Calculated properties

At the PET-MAD-S 1.6 (machine-learned potential) level, ordered CuInS$_{0.5}$Te$_{1.5}$ (No. 5) shows a Debye temperature from elastic constants of 207.2 K.
At the rMGGAC level, ordered AlAs$_{0.8}$Sb$_{0.2}$ (No. 119) shows a computed E$_{g}$ of 1.86 eV.
According to TM, AgCd$_{2}$AlTe$_{4}$ (No. 121) (+3% biaxial strain in the (001) plane) has a computed E$_{g}$ of 1.14 eV.
At the HSE06+D3 level, SeTe2 (P1) (+1% biaxial strain in the (001) plane) shows a computed E$_{g}$ of 1.16 eV.
According to r2SCAN, Mg$_{2}$CaBN$_{3}$ (No. 194) (-1.5% biaxial strain in the (0001) plane) has a strain energy of 3.992 meV per atom and a ⟨σ$_{∥}$⟩ (tension positive) of -3.086 GPa.
At the PET-OMAD-S (machine-learned potential) level, PdGa2 (Fm-3m) shows a Hill-averaged shear modulus G$_{H}$ of 19.55 GPa, a Hill-averaged Young's modulus of 55.23 GPa, an elastic stiffness coefficient c$_{11}$ of 121.2 GPa, an elastic stiffness coefficient c$_{12}$ of 97.58 GPa, an elastic stiffness coefficient c$_{44}$ of 27.36 GPa and a ν$_{VRH}$ of 0.413.
According to r2SCAN, AlPbO3 (P-31m) (-1% uniaxial strain along [11-20]) has an average volume per atom of 14.9 Å3/atom.
According to rigid-ion Morse (force field), Mg3ZnO4 (Cmmm) (+2.4% biaxial strain in the (001) plane) has an average volume per atom of 9.7 Å3/atom.
According to r2SCAN, AgAlSiSe$_{4}$ (No. 82) (-2% uniaxial strain along [001]) has a strain energy of 0.780 meV per atom and a tension-positive uniaxial stress of -0.484 GPa.
According to PBEsol, Ta$_{2}$TiMoP$_{4}$ (No. 156) has a softest optical mode frequency at q = 0 (negative if unstable) of 107.9 cm⁻¹.
According to DD-r2SCANH, Sr$_{2}$SnI$_{6}$ (No. 12) has a computed E$_{g}$ of 3.82 eV.
According to r2SCAN, CsRbCaCl4 (I4mm) has an average volume per atom of 34.7 Å3/atom.
According to r2SCAN, BeZn$_{2}$CdTe$_{4}$ (No. 6) has an electron band mass of 0.14 m₀.
At the LDA level, ordered Mg$_{0.25}$Cd$_{0.75}$S (No. 156) (-1.5% uniaxial strain along [0001]) shows an average volume per atom of 23.4 Å3/atom.
According to LDA (VWN), ordered HfSiSe$_{0.5}$S$_{0.5}$ (No. 99) (on the lattice of Hf2Ge2SeS) has a computed E$_{g}$ of 0.00 eV.
According to LDA, Hg3STe2 (P63mc) has an average volume per atom of 30.8 Å3/atom.
At the PBEsol level, Sc4Nb4SnGe3 (I4mm) shows a computed E$_{g}$ of 0.00 eV.
According to r2SCAN, HfNb$_{5}$ (No. 65) has a softest optical mode frequency at q = 0 (negative if unstable) of 86.86 cm⁻¹.
At the r2SCAN level, SrAlSi (No. 129) shows a ρλ along the c-axis of 27.83 10⁻¹⁶ Ω m².
According to LDA (VWN), Rh$_{4}$Ni (No. 87) has a computed E$_{g}$ of 0.00 eV.
At the r2SCAN level, La$_{2}$Al$_{2}$O$_{2}$Se$_{3}$S (No. 26) (on the lattice of La2Ga2O2Se3S) (remark: without LO-TO splitting) shows a highest phonon wavenumber at q = 0 (without LO–TO splitting) of 788 cm⁻¹.
At the r2SCAN level, B$_{3}$PAsSb (No. 156) shows an E$_{f}$ of 0.03 eV per atom.
According to PBEsol, ordered Mg$_{0.5}$Cd$_{0.25}$Zn$_{0.25}$O (No. 115) (at 8 GPa) has a softest optical mode frequency at q = 0 (negative if unstable) of 67.04 cm⁻¹, an isotropic average of the lattice thermal conductivity tensor at room temperature of 16.08 W/m·K, a lattice thermal conductivity κ$_{⊥}$ (normal to c) at room temperature of 20.92 W/m·K, a κ$_{L}$,c(300 K) of 6.398 W/m·K and an average lattice thermal conductivity of the isotopically pure crystal at room temperature of 16.85 W/m·K.
At the PET-MAD-S 1.6+D3(BJ) (machine-learned potential) level, ordered Ga$_{0.2}$Al$_{0.8}$As$_{0.8}$Sb$_{0.2}$ (No. 44) shows a bulk modulus B$_{0}$ of 65 GPa.
According to LDA, Ti2Pd3 (C2/m) has a DOS within ~0.2 eV of E$_{F}$ of 1.065 states/eV per atom.
According to r2SCAN, Cd$_{3}$PI$_{3}$ (No. 6) has an average volume per atom of 36.7 Å3/atom.
According to PBEsol, ordered In$_{0.6}$Ga$_{0.4}$As$_{0.8}$Sb$_{0.2}$ (No. 160) (+2% biaxial strain in the (0001) plane) (remark: without LO-TO splitting) has a highest phonon wavenumber at q = 0 (without LO–TO splitting) of 248 cm⁻¹.
According to r2SCAN, Ta$_{2}$Au$_{3}$ (No. 129) has a computed E$_{g}$ of 0.00 eV.
According to LDA, K3NbSe4 (I-43m) has a directional harmonic mean hole mass ⟨1/m$_{h}$*⟩⁻¹ of 0.882 m₀.
At the r2SCAN level, Ta$_{3}$Cu (No. 223) shows a ν$_{VRH}$ of 0.331, a polycrystalline longitudinal sound velocity of 4.431 km/s, a polycrystalline transverse sound velocity of 2.225 km/s and a Debye temperature from elastic constants of 291.2 K.
At the PBEsol+DMFT level, Hf$_{4}$RuAlC$_{2}$ (No. 187) shows a maximum PM-phase persistent d-shell moment of 0.154 Bohr magnetons, a highest instantaneous on-site magnetic moment of the d electrons of 1.491 Bohr magnetons and a QP mass enhancement of 1.090.
At the PBEsol+DMFT level, Na$_{2}$MnSnBr$_{6}$ (No. 146) shows a maximum PM-phase persistent d-shell moment of 4.873 Bohr magnetons and a highest instantaneous on-site magnetic moment of the d electrons of 4.886 Bohr magnetons.